Simulation summary

compound	system	method	remark	result
aq. reaction producing GeH3(OH) + GeFCl2(OH) from HF + GeCl2(OH)(OGeH3)	undissociated molecules at 1 mol/L in pure water, no explicit solvent	r2SCAN-D4/SMD//B3LYP-D4	checked against only a few measurements; the continuum hydrates HF too weakly	Gibbs free energy of reaction at 25 °C -13.7 kJ mol⁻¹
the aqueous reaction H2O2 + GeF2(SiH3)2 → H2O + GeF2(SiH3)(OSiH3)	undissociated molecules at 1 mol/L in pure water, no explicit solvent	DLPNO-CCSD(T)/CBS//B3LYP-D4 plus ωB97M-V/SMD solvation	checked against only a few measurements	Gibbs free energy of reaction at 25 °C -458.8 kJ mol⁻¹
aqueous reaction H3PO4 + In(OH)2(OInF(OH)(H2O))(H2O) → P(O)(OH)2(OInF(OH)(H2O)) + In(OH)3(H2O)	undissociated molecules at 1 mol/L in pure water, no explicit solvent	r2SCAN-D4/SMD//B3LYP-D4	checked against only a few measurements	Gibbs free energy of reaction at 25 °C -1.2 kJ mol⁻¹
the aqueous reaction H2O2 + Ge(OH)3(GeH3) → H2O + Ge(OH)3(OGeH3)	undissociated molecules at 1 mol/L in pure water, no explicit solvent	r2SCAN-D4/SMD//B3LYP-D4	checked against only a few measurements	Gibbs free energy of reaction at 25 °C -358.7 kJ mol⁻¹
aq. reaction producing H2O + B(OH)2(OOH) from B(OH)3 + H2O2	undissociated molecules at 1 mol/L in pure water, no explicit solvent	DLPNO-CCSD(T)/CBS//B3LYP-D4 plus ωB97M-V/SMD solvation	checked against only a few measurements	Gibbs free energy of reaction at 25 °C 15.6 kJ mol⁻¹
aq. reaction producing Ge(OH)(OSiH3)3 + SiH4 from H2O + Ge(SiH3)(OSiH3)3	undissociated molecules at 1 mol/L in pure water, no explicit solvent	r2SCAN-D4/SMD//B3LYP-D4	checked against only a few measurements	Gibbs free energy of reaction at 25 °C -21.6 kJ mol⁻¹
the aqueous reaction HF + SiH(GeH3)(SiH3)2 → SiHF(SiH3)2 + GeH4	undissociated molecules at 1 mol/L in pure water, no explicit solvent	ωB97M-V/C-PCM//B3LYP-D4	checked against only a few measurements	Gibbs free energy of reaction at 25 °C -78.8 kJ mol⁻¹
the aqueous reaction H3PO4 + SiH2(OH)(SiH3) → H2O + P(O)(OH)2(OSiH2SiH3)	undissociated molecules at 1 mol/L in pure water, no explicit solvent	ωB97M-V/SMD//B3LYP-D4	checked against only a few measurements	Gibbs free energy of reaction at 25 °C 2.4 kJ mol⁻¹; electronic reaction energy -16.3 kJ mol⁻¹
the aqueous reaction CH3C(O)OOH + SiH(SiH3)2(SiH2OH) → CH3COOH + SiH(SiH3)2(OSiH2OH)	undissociated molecules at 1 mol/L in pure water, no explicit solvent	ωB97M-V/SMD//B3LYP-D4	checked against only a few measurements	Gibbs free energy of reaction at 25 °C -514.6 kJ mol⁻¹; electronic reaction energy -522.7 kJ mol⁻¹
aq. reaction forming As(OH)2(OOH) plus As(OH)3 from H2O2 plus As(OH)2(OAs(OH)2)	undissociated molecules at 1 mol/L in pure water, no explicit solvent	PBE0-D3(BJ)/SMD//B3LYP-D4	checked against only a few measurements	Gibbs free energy of reaction at 25 °C -1.6 kJ mol⁻¹
the aqueous reaction H2O2 + SiH(OSiH3)3 → H2O + Si(OH)(OSiH3)3	undissociated molecules at 1 mol/L in pure water, no explicit solvent	PBE0-D3(BJ)/SMD//B3LYP-D4	checked against only a few measurements	Gibbs free energy of reaction at 25 °C -436.6 kJ mol⁻¹
aq. reaction forming Si(OH)4 plus GaCl(OH)2(H2O) from HCl plus Si(OH)3(OGa(OH)2(H2O))	undissociated molecules at 1 mol/L in pure water, no explicit solvent	PBE0-D3(BJ)/SMD//B3LYP-D4	checked against only a few measurements	Gibbs free energy of reaction at 25 °C -55.8 kJ mol⁻¹
aq. reaction producing GeF(GeH3)3 + GeH4 from HF + Ge(GeH3)4	undissociated molecules at 1 mol/L in pure water, no explicit solvent	ωB97M-V/SMD//B3LYP-D4	checked against only a few measurements; the continuum hydrates HF too weakly	Gibbs free energy of reaction at 25 °C -11.3 kJ mol⁻¹; electronic reaction energy 2.6 kJ mol⁻¹
aq. reaction producing H2O + Si(OH)2(AsH2)(SiH3) from H2O2 + SiH(OH)(AsH2)(SiH3)	undissociated molecules at 1 mol/L in pure water, no explicit solvent	PBE0-D3(BJ)/SMD//B3LYP-D4	checked against only a few measurements	Gibbs free energy of reaction at 25 °C -428.6 kJ mol⁻¹
aq. reaction producing CH3COOH + GeH(OH)(SiH3)(OSiH3) from CH3C(O)OOH + GeH(OH)(SiH3)2	undissociated molecules at 1 mol/L in pure water, no explicit solvent	DLPNO-CCSD(T)/CBS//B3LYP-D4 plus ωB97M-V/SMD solvation	checked against only a few measurements	Gibbs free energy of reaction at 25 °C -454.9 kJ mol⁻¹
aqueous reaction H13FSi9 (SMILES F[Si]12[SiH2][SiH]3[SiH2][SiH]([SiH2][SiH]1[SiH2]3)[SiH2]2) + H2O → H15FOSi9 (SMILES O[Si]1(F)[SiH2][SiH]2[SiH2][SiH]([SiH3])[SiH2][SiH]1[SiH2]2)	undissociated molecules at 1 mol/L in pure water, no explicit solvent	PBE0-D3(BJ)/SMD//B3LYP-D4	checked against only a few measurements	Gibbs free energy of reaction at 25 °C -53.9 kJ mol⁻¹
the aqueous reaction H2O2 + SiF(OH)3 → HF + Si(OH)3(OOH)	undissociated molecules at 1 mol/L in pure water, no explicit solvent	LC-ωPBE-D3(BJ)/SMD//B3LYP-D4	checked against only a few measurements; the continuum hydrates HF too weakly	Gibbs free energy of reaction at 25 °C 59.2 kJ mol⁻¹
aq. reaction producing SiH3F + H2O from HF + SiH3(OH)	undissociated molecules at 1 mol/L in pure water, no explicit solvent	DLPNO-CCSD(T)/CBS//B3LYP-D4 plus ωB97M-V/SMD solvation	checked against only a few measurements; the continuum hydrates HF too weakly	Gibbs free energy of reaction at 25 °C -32.7 kJ mol⁻¹
aq. reaction producing GeH4 + Ge(OH)2(GeH3)2 from H2O + Ge(OH)(GeH3)3	undissociated molecules at 1 mol/L in pure water, no explicit solvent	ωB97M-V/C-PCM//B3LYP-D4	checked against only a few measurements	Gibbs free energy of reaction at 25 °C -12.5 kJ mol⁻¹
aq. reaction producing SiF2(OH)(SiH3) + SiH4 from HF + SiF(OH)(SiH3)2	undissociated molecules at 1 mol/L in pure water, no explicit solvent	r2SCAN-D4/SMD//B3LYP-D4	checked against only a few measurements; the continuum hydrates HF too weakly	Gibbs free energy of reaction at 25 °C -157.2 kJ mol⁻¹
aq. reaction producing Ge(OH)3(SiH3) + SiH4 from H2O + Ge(OH)2(SiH3)2	undissociated molecules at 1 mol/L in pure water, no explicit solvent	LC-ωPBE-D3(BJ)/SMD//B3LYP-D4	checked against only a few measurements	Gibbs free energy of reaction at 25 °C -33.3 kJ mol⁻¹
aq. reaction producing H2O + GeHF(GeH3)(OGeH3) from H2O2 + GeHF(GeH3)2	undissociated molecules at 1 mol/L in pure water, no explicit solvent	PBE0-D3(BJ)/SMD//B3LYP-D4	checked against only a few measurements	Gibbs free energy of reaction at 25 °C -351.0 kJ mol⁻¹
solution-phase reaction CH3COOH + Si(CH3)3(OSiH3) → Si(CH3)3(OC(O)(CH3)) + SiH3(OH) (solvent: water)	undissociated molecules at 1 mol/L in pure water, no explicit solvent	ωB97M-V/C-PCM//B3LYP-D4	checked against only a few measurements	Gibbs free energy of reaction at 25 °C 20.9 kJ mol⁻¹
aq. reaction producing SiH3(CH2CH3) + SiF3(OH) from SiF3(CH2CH2SiH3) + H2O	undissociated molecules at 1 mol/L in pure water, no explicit solvent	DLPNO-CCSD(T)/CBS//B3LYP-D4 plus ωB97M-V/SMD solvation	checked against only a few measurements	Gibbs free energy of reaction at 25 °C -96.0 kJ mol⁻¹